At the r2SCAN+rVV10 level, one W atom on free-standing graphene with a six-atom hole (one ring) whose 6 rim atoms are replaced by O (where it lands) (remark: this method missed its lab check) shows a magnitude of z relative to the sheet midplane of 2.17 Å. At the r2SCAN+rVV10 level, Na on free-standing pristine 1L 1H-MoS2 under +6% biaxial strain (tensile) (at the transition state for crossing the sheet) shows a magnitude of z relative to the sheet midplane of 0.00 Å, an atoms-in-molecules (AIM) charge on Na of 0.81 e, a Hirshfeld magnetic moment of Na of 0.00 μ_B, a total spin moment of the cell of 1 μ_B, a shortest Na-S distance of 2.48 Å and a shortest Na-Mo distance of 2.50 Å. At the r2SCAN+rVV10 level, Bi single atom + 2 V_S2 (adjacent columns) in free-standing 1H-MoS2 monolayer (at the transition state for crossing the sheet) shows a magnitude of z relative to the sheet midplane of 0.01 Å, an atoms-in-molecules (AIM) charge on Bi of -0.21 e, a Hirshfeld magnetic moment of Bi of 0.02 μ_B, a total spin moment of the cell of 1 μ_B, a shortest Bi-Mo distance of 2.55 Å and a structural deformation energy of the sheet of 4.35 eV. At the r2SCAN+rVV10 level, single Ag atom on free-standing monolayer 1H-MoSe2 with a single Mo vacancy (at the global minimum of the potential energy surface) shows a magnitude of z relative to the sheet midplane of 0.00 Å, an atoms-in-molecules (AIM) charge on Ag of 0.36 e, a Hirshfeld magnetic moment of Ag of 0.41 μ_B, a total spin moment of the cell of 5 μ_B and a shortest Ag-Se distance of 2.65 Å. At the r2SCAN+rVV10 level, Sn single atom on pristine InSe monolayer, free-standing (as adsorbed) (remark: this method missed its lab check) shows a magnitude of z relative to the sheet midplane of 4.39 Å. At the r2SCAN+rVV10 level, one Sr atom on freestanding single-layer graphene hosting a DV(555-777) defect (as adsorbed) (remark: this method missed its lab check) shows a magnitude of z relative to the sheet midplane of 2.07 Å. At the r2SCAN+rVV10 level, one Re atom on free-standing pristine monolayer 1T-SnS2 (at the transition state for passing through) shows a magnitude of z relative to the sheet midplane of 0.13 Å, an atoms-in-molecules (AIM) charge on Re of 0.55 e, a Hirshfeld magnetic moment of Re of 0.52 μ_B, a total spin moment of the cell of 1 μ_B, a shortest Re-S distance of 2.12 Å and a shortest Re-Sn distance of 2.57 Å. According to r2SCAN+rVV10, single Zr atom on freestanding pristine monolayer 1H-MoTe2 (at the global minimum of the potential energy surface) has a magnitude of z relative to the sheet midplane of 0.00 Å, an atoms-in-molecules (AIM) charge on Zr of 1.50 e, a Hirshfeld magnetic moment of Zr of 0.00 μ_B, a total spin moment of the cell of 0 μ_B, a shortest Zr-Mo distance of 2.61 Å and a shortest Zr-Te distance of 2.73 Å. At the r2SCAN+rVV10 level, single Pb atom on freestanding pristine monolayer 1H-MoS2 (at the transition state for crossing the sheet) shows a magnitude of z relative to the sheet midplane of 1.43 Å, an atoms-in-molecules (AIM) charge on Pb of 0.84 e, a Hirshfeld magnetic moment of Pb of 0.00 μ_B, a total spin moment of the cell of 0 μ_B, a shortest Pb-S distance of 2.33 Å and a shortest Pb-Mo distance of 2.62 Å. At the r2SCAN+rVV10 level, a single Mo atom on free-standing graphene with a divacancy, 4 rim atoms replaced by N and O in turn (at the transition state for crossing the sheet) shows a magnitude of z relative to the sheet midplane of 0.00 Å, an atoms-in-molecules (AIM) charge on Mo of 1.42 e, a shortest Mo-N distance of 2.00 Å, a shortest Mo-O distance of 2.05 Å and a structural deformation energy of the sheet of 1.17 eV. At the r2SCAN+rVV10 level, single Sb atom on free-standing monolayer 1H-MoS2 with a single Mo vacancy (at the transition state for crossing the sheet) shows a magnitude of z relative to the sheet midplane of 1.66 Å, an atoms-in-molecules (AIM) charge on Sb of 1.01 e, a Hirshfeld magnetic moment of Sb of 0.61 μ_B, a total spin moment of the cell of 1 μ_B, a shortest Sb-S distance of 2.42 Å and a structural deformation energy of the sheet of 1.45 eV. At the rev-vdW-DF2 level, single Nb atom on free-standing monolayer 1H-TaS2 with a single Ta vacancy (as adsorbed) (remark: the same calculation in r2SCAN+rVV10 missed its lab check) shows a magnitude of z relative to the sheet midplane of 0.00 Å.